## rhombohedral CdAt2 (space group R-3m, rhombohedral)
r2SCAN+rVV10 results
directionally averaged hole effective mass (harmonic mean): 0.670 m0

## CdZn4Te5 (space group I-4)
PBEsol results
directionally averaged hole effective mass (harmonic mean): 0.175 m0
polycrystalline shear modulus in the Voigt-Reuss-Hill approximation: 21.66 GPa
Young's modulus (Voigt–Reuss–Hill average): 56.53 GPa
C11: 72.16 GPa
C12: 33.47 GPa

## monoclinic CsK5H4F2 (space group C2/m, monoclinic)
r2SCAN results
remark: doubtful
directionally averaged hole effective mass (harmonic mean): 1.813 m0

## Rb2AsSnH (space group P21/m)
PBEsol results
directionally averaged hole effective mass (harmonic mean): 0.372 m0

## rhombohedral BaSb2B2O7 (space group R32, rhombohedral)
r2SCAN+D3(BJ) results
directionally averaged hole effective mass (harmonic mean): 1.115 m0

## YAgSe2 (space group P-3m1)
r2SCAN+SOC results
directionally averaged hole effective mass (harmonic mean): 0.345 m0

## monoclinic Li2RaGeTe3Se (space group Cm, monoclinic)
PBEsol results
directionally averaged hole effective mass (harmonic mean): 0.574 m0
enthalpy of mixing ΔH_mix from the I-42m end members Li2RaGeSe4 and Li2RaGeTe4: 8.692 meV per atom

## monoclinic Zr3PdPt3As4 (space group Cm, monoclinic)
r2SCAN results
directionally averaged hole effective mass (harmonic mean): 0.321 m0
enthalpy of mixing ΔH_mix from the I-42m end members Zr3Pt4As4 and Zr3Pd4As4: -0.397 meV per atom

## tetragonal RaCd2P2 (space group I4/mmm, tetragonal)
r2SCAN results
directionally averaged hole effective mass (harmonic mean): 0.205 m0

## triclinic AgLiCdSiSe2S2 (space group P1, triclinic)
MGGAC results
remark: doubtful
directionally averaged hole effective mass (harmonic mean): 1.138 m0

## monoclinic CsK2InF4 (space group Cm, monoclinic)
PBEsol results
directionally averaged hole effective mass (harmonic mean): 1.626 m0
polycrystalline shear modulus in the Voigt-Reuss-Hill approximation: 6.28 GPa
Young's modulus (Voigt–Reuss–Hill average): 16.92 GPa
largest normal-mode wavenumber at the simulation cell's Brillouin-zone center: 280.2 cm-1
enthalpy of mixing ΔH_mix from the R3m end members Cs3InF4 and K3InF4: 28.52 meV per atom
Poisson's ratio from the Hill-averaged bulk and shear moduli: 0.348

## monoclinic Mo3Se3STe2 (space group Cm, monoclinic)
r2SCAN+rVV10 results
directionally averaged hole effective mass (harmonic mean): 1.036 m0
polycrystalline shear modulus in the Voigt-Reuss-Hill approximation: 31.81 GPa
Young's modulus (Voigt–Reuss–Hill average): 77.58 GPa
enthalpy of mixing ΔH_mix from the Cm end members Mo3S4Te2 and Mo3Se4Te2: 4.283 meV per atom
Poisson's ratio from the Hill-averaged bulk and shear moduli: 0.219

## triclinic CuAsO2 (space group P-1, triclinic), 2D sheet, 1-layer slab
LDA+U results
directionally averaged hole effective mass (harmonic mean): 0.859 m0

## tetragonal MgCuAgTiS4 (space group I-4, tetragonal)
r2SCAN results
directionally averaged hole effective mass (harmonic mean): 1.347 m0
polycrystalline shear modulus in the Voigt-Reuss-Hill approximation: 17.40 GPa
Young's modulus (Voigt–Reuss–Hill average): 48.16 GPa
C11: 86.01 GPa
C12: 59.07 GPa
C13: 62.51 GPa

## GaAlSeS (space group P3m1), sheet, 4 layers
LDA results
directionally averaged hole effective mass (harmonic mean): 4.241 m0

## orthorhombic InSbSe3 (space group Cmc2_1, orthorhombic), 2D sheet, 2 monolayers
SCAN results
directionally averaged hole effective mass (harmonic mean): 0.316 m0

## In3GaSe2S2 (space group Cm)
LDA results
remark: doubtful: it relaxed to a cell whose proportions differ from the given one's by over 8%
directionally averaged hole effective mass (harmonic mean): 0.267 m0

## orthorhombic LaAt3 (space group Cmcm, orthorhombic), 2D sheet, 2 monolayers
GAM results
directionally averaged hole effective mass (harmonic mean): 0.348 m0

## trigonal SrSiV2O8 (space group P-3, trigonal)
HSE06 results
directionally averaged hole effective mass (harmonic mean): 1.726 m0

## orthorhombic Ag2AlF5 (space group Immm, orthorhombic)
PBEsol results
remark: doubtful
directionally averaged hole effective mass (harmonic mean): 4.281 m0

## monoclinic Mg4NiO5 (space group C2/m, monoclinic)
r2SCAN results
remark: doubtful
directionally averaged hole effective mass (harmonic mean): 3.537 m0

## SnGeSe2S (space group P21)
rev-vdW-DF2 results
directionally averaged hole effective mass (harmonic mean): 0.716 m0
enthalpy of mixing ΔH_mix from the P21/c end members SnGeSe3 and SnGeS3: 5.982 meV per atom

## trigonal Cd8TeSe4S3 (space group P3m1, trigonal)
PBEsol results
directionally averaged hole effective mass (harmonic mean): 0.207 m0
enthalpy of mixing ΔH_mix from the P3m1 end members Cd2SeS and Cd2TeSe: 1.939 meV per atom

## triclinic Cd2SiGePAs3 (space group P1, triclinic)
HSE06 results
directionally averaged hole effective mass (harmonic mean): 0.172 m0
enthalpy of mixing ΔH_mix from the C2 end members Cd2Si2PAs3 and Cd2Ge2PAs3: 0.109 meV per atom

## monoclinic VTeI (space group P2_1/m, monoclinic)
MVS results
remark: doubtful
directionally averaged hole effective mass (harmonic mean): 1.434 m0

## monoclinic YHSe2 (space group P2_1/m, monoclinic)
rVV10 results
directionally averaged hole effective mass (harmonic mean): 0.531 m0
polycrystalline shear modulus in the Voigt-Reuss-Hill approximation: 15.20 GPa
Young's modulus (Voigt–Reuss–Hill average): 38.43 GPa
Poisson's ratio from the Hill-averaged bulk and shear moduli: 0.264

## monoclinic YAgS2 (space group C2, monoclinic)
r2SCAN+D3(BJ)-ATM results
directionally averaged hole effective mass (harmonic mean): 0.627 m0

## trigonal LaAlWO6 (space group P312, trigonal)
r2SCAN+D3(BJ) results
remark: doubtful
directionally averaged hole effective mass (harmonic mean): 1.610 m0

## orthorhombic Te2SeO7 (space group Pmn2_1, orthorhombic), 2D sheet, 2 monolayers
r2SCAN+D3(BJ) results
directionally averaged hole effective mass (harmonic mean): 1.342 m0

## half-Heusler ZrPdGe (space group F-43m, cubic)
mTASK results
directionally averaged hole effective mass (harmonic mean): 0.404 m0

## triclinic NbV3O10 (space group P1, triclinic)
mBEEF results
remark: doubtful
directionally averaged hole effective mass (harmonic mean): 2.299 m0

## triclinic K4Li3AgTi2S8 (space group P1, triclinic)
r2SCAN results
remark: doubtful
directionally averaged hole effective mass (harmonic mean): 1.823 m0